First-principles data

| compound | space group | system | functional | remark | result |
|---|---|---|---|---|---|
| pristine (111) facet of Ir | - | ordered monolayer of the phosphonic acid C11H23O3P (R-PO(OH)2 → RPO3H* + ½ H2, R = undec-10-enyl), 3.93 molecules per nm², 1 per cell | optB88-vdW on rev-vdW-DF2 geometries | not checked against measurements; a thicker slab probably binds a little more strongly | grafting energy per molecule from the vapour onto the ungrafted surface (favourable when negative) -2.53 eV |
| a free-standing (0001) film of 6 cation layers cut from wurtzite (P63mc) ZnO | - | 2×2 cell, with 2 × (OH⁻ added on the positive face and H⁺ added on the negative face) per 36 Å² cell | one-shot HSE06 on r2SCAN+rVV10 orbitals and geometries | not checked against measurements | surface energy σ (mean of both faces, relative to the crystal and free H2O at 0 K) 0.45 J m⁻²; energy above the bulk hexagonal wurtzite phase (P63mc) plus free H2O at 0 K 83.6 meV per cation |
| tetragonal TaAs | I41md, #109 | free-standing 0.59 nm thick (001) film, 4 atomic layers, unlike faces with the top one Ta-terminated, with 8.4 O atoms/nm² adsorbed in an ordered layer on the top face, 300 K, current along the less conductive in-plane <100> axis | PBEsol + non-self-consistent spin-orbit coupling on rescaled r2SCAN geometries | not checked against measurements | ballistic Landauer conductance per unit width at μ − EF = -0.2 eV 3.37 G₀/nm; ballistic Landauer conductance per unit width at μ − EF = -0.1 eV 3.11 G₀/nm; ballistic Landauer conductance per unit width at μ − EF = +0.1 eV 3.04 G₀/nm; ballistic Landauer conductance per unit width at μ − EF = +0.2 eV 3.16 G₀/nm |
| reaction of adsorbed Ni(tmeda)Cl2 with adsorbed AlCl3 to give adsorbed Ni(tmeda)Cl and adsorbed AlCl4 on Al-terminated NiAl(100) | - | tmeda: tetramethylethylenediamine | harmonic transition-state theory on RPBE//rev-vdW-DF2 | - | log₁₀(k1/s⁻¹), forward step, per site with θ = 1 for each adsorbed reactant, T = 200 °C 8.0; log₁₀(k1/s⁻¹), forward step, per site with θ = 1 for each adsorbed reactant, T = 300 °C 8.7; log₁₀(k1/s⁻¹), forward step, per site with θ = 1 for each adsorbed reactant, T = 400 °C 9.3; log10 of the reverse rate coefficient in s⁻¹ per surface site at 300 °C, for unit coverages of the reacting species 10.0 |
| B/Gd co-doped rocksalt AlN with 4.17% B and 4.17% Gd on the cation sites | - | stress-free, one quasi-random Al44B2Gd2N48 cell | HSE06 on r2SCAN+rVV10 geometries | the same calculation in r2SCAN+rVV10 missed its lab check | relative energy with respect to the wurtzite phase 369.2 meV per formula unit |
| the transition state of the gas-phase protolysis Cu(hfac)(cod) + HI → Cu(cod)I + Hhfac | - | singlet path; Hhfac: hexafluoroacetylacetone (enol), cod: 1,5-cyclooctadiene, hfac: hexafluoroacetylacetonate | ωB97X-D3(BJ) | - | r_H–O (forming bond) 1.71 Å; Mayer bond order (MBO) of the H–O bond being formed 0.06 |
| otherwise hydrogen-covered germanium (001)-(2×1) surface | - | reaction Sb(CH3)3(g) → Sb(CH3)2* + CH3* (dissociative adsorption) at the two atoms of one dimer (bare Ge and bare Ge), 2.56 nm² cell | transition-state theory on rev-vdW-DF2//r2SCAN+rVV10 | r2SCAN+rVV10 missed its lab check on barriers; one fragment hasn't reached its own site | log rate (base 10, s⁻¹ per free site) with the gas at 1 Torr as the initial state, at 300 °C -2.2; log rate (base 10, s⁻¹ per free site) with the gas at 1 Torr as the initial state, at 400 °C -1.7; log rate (base 10, s⁻¹ per free site) with the gas at 1 Torr as the initial state, at 500 °C -1.4; common logarithm of the rate constant in s⁻¹ for the adsorbed reactant to cross the barrier at 300 °C -0.1; common logarithm of the rate constant in s⁻¹ for the adsorbed reactant to cross the barrier at 400 °C 1.8; common logarithm of the rate constant in s⁻¹ for the adsorbed reactant to cross the barrier at 500 °C 3.2 |
| aqueous cleavage of the Si-O bond of Si(OH)2-O in the ring Si(OH)2O(SiH2O)4 (a cluster model of SiO2) by two HF | - | 3 further explicit waters, etchant at 1 mol/L, its parts already together, associative path | ωB97M-V/SMD//B3LYP-D4 | this method missed its lab check | Gibbs energy of activation at 25 °C taken as the largest increase from the reactants or any preceding minimum 50.5 kJ/mol; log10 of the reaction rate per bond in 1/s from the Eyring equation at 25 °C with the preassociated etchant complex at 1 M 4.0 |
| H diffusion along the coincidence interface of Ru(0001) with β-Si3N4(0001) | - | matched at 25:3 surface cells, rotated by 30°, Si3N4 strained by 2.6% and 2.6% | RPBE | the same calculation in r2SCAN missed its lab check; an idealized interface | activation energy for migration of interstitial H along [2-1-10] 0.85 eV; activation energy for migration of interstitial H along [01-10] 0.85 eV |
| protolytic elimination of HCl from Ta(CH3)3Cl2 + HBr to form Ta(CH3)3BrCl in the gas phase | - | - | CCSD(T)//ωB97X-D3(BJ) | the same calculation in ωB97M-V missed its lab check on activation energies; its basis overbinds saddles with such heavy atoms, so the barrier is probably too low | ΔH‡ (298 K, singlet path, vs. separated reactants) 46.3 kJ/mol |
| HF2⁻ attack on an Al(OH)F(H2O)-OAl(OH)2(H2O) cluster representing Al2O3 with Al–O bond rupture in aqueous medium | - | 3 further explicit waters, etchant at 1 mol/L, a path on which the metal first binds the new group | ωB97M-V/SMD//B3LYP-D4 | this method missed its lab check; includes the metal's uptake of water; the metal may hold too few waters; forms with a further bridge, which can be much lower, were left out | G(reactant complex) − G(separated reactants) at 25 °C -27.9 kJ/mol; Gibbs free energy change at 25 °C from the separated reactants to transition state 1 (Al-F bond-forming step) -5.0 kJ/mol |
| rearranged form of bare monoclinic HfO2(001) | - | one impact of a neutral 25 eV Ar atom, incident along the normal, on a line that passes 1.65 Å from O 0.1 Å below the top and 1.17 Å from O 1.7 Å below the top, slab at 0 K | r2SCAN molecular dynamics | not checked against measurements; the total energy wasn't well conserved; one trajectory, not a mean | exit energy of the reflected Ar 2.32 eV; retained energy fraction of reflected Ar 9.3 % |
| gas-phase reaction between HfI4 and SiF2 yielding the insertion product Hf(SiF2I)I3 | - | - | collision-limit rate theory on PBE0-D3(BJ)//ωB97X-D3(BJ) | the same calculation in ωB97M-V missed its lab check on rates; no saddle was found, and the real rate may be far lower; may be far slower at low pressure; the bond is only partly broken in the product | upper limit to log₁₀ k at 100 °C (high-pressure limit, k in cm³ molecule⁻¹ s⁻¹) -9.5; upper limit to log₁₀ k at 200 °C (high-pressure limit, k in cm³ molecule⁻¹ s⁻¹) -9.5; upper limit to log₁₀ k at 300 °C (high-pressure limit, k in cm³ molecule⁻¹ s⁻¹) -9.5; upper limit to log₁₀ k at 400 °C (high-pressure limit, k in cm³ molecule⁻¹ s⁻¹) -9.8 |
| wurtzite GaN | P63mc, #186 | complex of a substitutional B impurity at the Ga site and a substitutional Fe impurity at the Ga site (B(Ga)–Fe(Ga)), net spin 4 μB at charge +1 and 5 μB at charge 0 | DFT (r2SCAN) | may be a broken-symmetry spin state | mass-weighted atomic displacement between the relaxed +1 and 0 charge states 3.73 amu^½ Å; maximum atomic displacement between charge states +1 and 0 0.54 Å |
| zinc-blende GaP | F-43m | Tc on Ga's site, in its lowest form at each charge | DFT (r2SCAN) | not checked against measurements | (0/+) defect level above the top of the valence band 0.07 eV; d(ET − EV)/dp, +1/0 level -16 meV/GPa; pressure coefficient of EC − ε(+1/0) -3 meV/GPa |
| SiH3N(CH3)2 adsorbed on the C6H6-precovered, Si-terminated C54-TiSi2(111) surface (1.7 C6H6/nm²) | - | 1.82 nm² cell | RPBE//rev-vdW-DF2 | the same calculation in rev-vdW-DF2 missed its lab check on clean surfaces; an adsorbed state may be short-lived; the clean surface's cell may differ in width | shift in adsorption energy vs. the clean surface (positive if weaker) -0.01 eV |